Simulation summary

| Crystal | Symmetry | System | Theory | Remark | Formation energy [eV] |
|---|---|---|---|---|---|
| Sb₄Se₃Te₃ | #1 | V_Se (q = 0) (site 3 of 3), 30-atom cell, μi = μi(pure element) | PET-OMAD-S (machine-learned potential) | - | 1.67 |
| Mo₃S₈W | #187 | Liᵢ (q = 0), 48-atom cell, μi = μi(pure element) | DFT (LDA) | doubtful: it includes the strain energy of another functional's geometry | -0.54 |
| rhombohedral germanium(II) telluride | - | Teᵢ (q = 0), 32-atom cell, Ge-rich growth conditions | DFT-PBE | doubtful: it includes the strain energy of another functional's geometry | 3.77 |
| Li2RhGa | F-43m | neutral Li vacancy (next to 4 Li and 4 Rh), 32-atom cell, from the pure elements | PET-OMAD-S (machine-learned potential) | - | 1.12 |
| Ge2Si3 | Cm | neutral Si-on-Ge antisite (next to 4 Ge), 30-atom cell, Si-rich | PET-OMat-S (machine-learned potential) | - | 0.05 |
| MoS₃SeTa | #156 | V_Mo (q = 0), 24-atom cell, μi = μi(pure element) | DFT (LDA) | doubtful: it includes the strain energy of another functional's geometry | 6.85 |
| As₃Ga₄In₂Sb₃ | #156 | Gaᵢ (q = 0), 36-atom cell, μi = μi(pure element) | PBE+D3 | doubtful: it includes the strain energy of another functional's geometry | 1.27 |
| AgLi₆Zn | #166 | Liᵢ (q = 0), 32-atom cell, μi = μi(pure element) | DFT-PBEsol | - | 0.85 |
| AlGa₃In₂P₆ | #1 | V_In (q = 0) (site 1 of 2), 24-atom cell, μi = μi(pure element) | DFT-PBE | doubtful | 3.78 |
| MgO₄Zn₃ | #215 | Cuᵢ (q = 0), 32-atom cell, μi = μi(pure element) | PET-OMat-S (machine-learned potential) | - | 3.16 |
| SSe₃Ta₂ | #156 | V_S (q = 0), 24-atom cell, μi = μi(pure element) | PET-OMAD-S (machine-learned potential) | doubtful: it includes the strain energy of another functional's geometry | 3.38 |
| K2OsBr6 | Fm-3m | neutral K vacancy, 36-atom cell, from the pure elements | DFT-PBE | doubtful: it includes the strain energy of another functional's geometry | 3.45 |